gaseous COF2, name: carbonyl fluoride by B2GP-PLYP-D3(BJ)//ωB97X-D3(BJ) → vertical ionization energy 13.63 eV, adiabatic ionization energy 12.91 eV
the gas-phase ion-pair formation e⁻ + WO2(NEtMe)2 → WO2(NEtMe)⁻ + NEtMe⁺ (rearranged) + e⁻ by B2GP-PLYP-D3(BJ)//ωB97X-D3(BJ) (remark: not checked against measurements) → thermochemical threshold energy at 0 K 7.50 eV
NbAs (space group I4$_1$md), self-supporting film (orientation (100), thickness 0.52 nm), 3-layer slab by r²SCAN (remark: magnetic here, unlike the bulk, perhaps spuriously) → largest atomic magnetic moment 0.76 μB, lowest atomic magnetic moment (negative if opposed to the largest) -0.26 μB, net sum of the atomic magnetic moments (per 12-atom cell) 1.13 μB
Si (space group Fd$\bar{3}$m), ordered alloy with Ga substituting for 1 of 16 Si atoms, neutral Si$_{15}$Ga supercell, space group F$\bar{4}$3m, uniaxial tension along [111], all other stress components relaxed by r²SCAN → true tensile stress (at 15% tensile strain) 19.6 GPa, true tensile stress (at 17.5% tensile strain) 20.8 GPa, true tensile stress (at 20% tensile strain) 20.8 GPa, true tensile stress (at 22.5% tensile strain) 20.2 GPa
amorphous TiO$_2$ with 4.1×10¹⁴ OH/cm², reaction O-H* + Ru(tmm)(CO)3 → O-Ru(CO)3(tmm·H)* (Ru(tmm)(CO)3 = tricarbonyl(trimethylenemethane)ruthenium) at a full inhibitor layer of acetylacetone (enol) (bound by Hacac + OH* → C5H7O2* + H2O; 2.0 per nm²), in-plane cell area 1.46 nm² by rev-vdW-DF2//r2SCAN+rVV10 (remark: not checked against measurements; one patch of a glass that a learned potential made) → reaction energy (from the separated reactants to the adsorbed products) -0.07 eV
the gas-phase reaction Ru(chd)(CO)2 + Si(OH)3(Si(OH)3) → Ru(Si(OH)3)2(chd)(CO)2, second reactant: a molecular model of an oxygen vacancy, which is an Si-Si bond; surface modeled: silica; chd: 1,3-cyclohexadiene by transition-state theory with Eckart tunneling on r2SCAN-D4//ωB97X-D3(BJ) (remark: not checked against measurements; overstated, as the saddle lies below the reactants) → log10 of the rate constant in cm³ molecule⁻¹ s⁻¹ (100 °C, high-pressure limit) -14.3, log10 of the rate constant in cm³ molecule⁻¹ s⁻¹ (200 °C, high-pressure limit) -14.9, log10 of the rate constant in cm³ molecule⁻¹ s⁻¹ (300 °C, high-pressure limit) -15.3, log10 of the rate constant in cm³ molecule⁻¹ s⁻¹ (400 °C, high-pressure limit) -15.5
cross-layer N_SeV_Se complex in suspended monolayer 2H-MoSe$_2$ by HSE06 (remark: not checked against measurements) → binding energy (positive if they attract) (between neutral defects) 1.20 eV
HF adsorbed on Mo(110) precovered with 11.6 C per nm², 1.12 nm² cell by RPBE//rev-vdW-DF2 (remark: the same calculation in rev-vdW-DF2 missed its lab check on clean surfaces; the surface itself rearranges; the layer rearranges into a lower form than its reference; an adsorbed state may be short-lived; the search may have missed a lower arrangement of the layer; may include a further rebuilding of the surface) → adsorption energy (negative if bound) -0.30 eV, change in adsorption energy from the clean surface (positive if weaker) -0.25 eV
H-terminated Ge(100)-(2×1) (one H per dimer atom), etch step (*Ge)2(*GeH)GeF + HF(g) → (*Ge)2GeF2 + *GeH2 (HF breaking the Ge-Ge dimer bond), A$_{cell}$ = 1.28 nm² by rev-vdW-DF2//r2SCAN+rVV10 (remark: r2SCAN+rVV10 missed its lab check on barriers) → activation barrier (from the adsorbed state) 1.27 eV, transition-state energy (relative to the separated reactants) 0.83 eV, reverse barrier 1.36 eV
Ge-alloyed polar Pca2₁ Hf$_{0.5}$Zr$_{0.5}$O$_2$ with Ge on 6.25% of cation sites, film constrained in plane to the (001) net of the polar phase, biaxially strained by -1%, own lowest-energy orientation, alloy modeled by one Hf$_{15}$Zr$_{15}$Ge$_2$O$_{64}$ SQS by r²SCAN (remark: not checked against measurements) → energy relative to the polar Pca21 film 0.0 meV per formula unit
non-crystalline InGaZnO$_4$ formed by cooling at 3 kelvin per picosecond, Ga atom (bonded to 4 O at 1.83 to 1.98 Å), quenched structure 3, no defects by LAK on r2SCAN geometries (remark: such values missed their lab check; a learned potential made the glass) → quadrupole coupling C_Q of ⁷¹Ga 22.5 MHz
the reaction CH3CCHCCH3* → CH3CCHCCH2* + H* on Al-terminated θ-CuAl2(001) by RPBE//rev-vdW-DF2 → activation barrier from the adsorbed reactant 1.24 eV